DFT results

1. ordered MgS0.5Se0.5 [I-42d], (1 1 0) surface, 10.2 Å thin film: GAM surface energy 0.5 J/m²
2. Cu2GdGe2 [I4/mmm], (1 0 0) surface, 8.1 Å thin film: r²SCAN (remark: doubtful: it includes the strain energy of another functional's geometry) surface energy 1.5 J/m²
3. SnCuBaSb [Cmcm], (1 0 0) surface, 11.8 Å thin film: HISS (remark: doubtful: it includes the strain energy of another functional's geometry) surface energy 0.7 J/m²
4. Pd6Zn2B [Fm-3m], (111) surface, 13.7 Å film: r2SCAN+D3(BJ)-ATM surface energy 1.6 J/m²
5. Ta2AlO6 [P42/mnm], (100) surface, 4.6 Å film: LDA (remark: doubtful: it includes the strain energy of another functional's geometry) surface energy 1.6 J/m²
6. Al4Cu [I4/mmm], (1 1 0) surface, 8.0 Å thin film: EAM (force field) surface energy 1.1 J/m²
7. GaTaSc [P4/nmm], (1 0 0) surface, 9.7 Å thin film: PET-OMat-S (machine-learned potential) surface energy 1.8 J/m²
8. cobalt phosphosulphide [P2_1/c], (0 1 0) surface, 13.4 Å thin film: SevenNet-l3i5 (machine-learned potential) surface energy 0.9 J/m²
9. NaCl-type tin(II) selenide, (0 0 1) surface, 14.9 Å thin film: GGA-PBEsol surface energy 0.3 J/m²
10. ScCaSb [I4/mmm], (1 0 0) surface, 6.7 Å thin film: vdW-DF-cx (remark: doubtful: it includes the strain energy of another functional's geometry) surface energy 1.1 J/m²
11. SnRu5Ti4 [P4/mmm], (1 1 0) surface, 6.5 Å thin film: GGA-PBEsol surface energy 2.4 J/m²
12. AlCuTi2 [P2_1/m], (0 0 1) surface, 22.5 Å thin film: WC (remark: doubtful: it includes the strain energy of another functional's geometry) surface energy 2.5 J/m²
13. Pb5SSe2Te2 [Immm], (1 0 0) surface, 8.8 Å thin film: vdW-DF2 (remark: doubtful: it includes the strain energy of another functional's geometry) surface energy 0.2 J/m²
14. CoMoNbTi [Imm2], (1 0 0) surface, 6.4 Å thin film: GGA-PBEsol surface energy 2.8 J/m²
15. HgCd2O3 [R-3m], (10-10) surface, 3.9 Å thin film: r²SCAN surface energy 1.1 J/m²
16. In3Pt2Sr [Cmcm], (1 1 0) surface, 6.7 Å thin film: r²SCAN surface energy 0.7 J/m²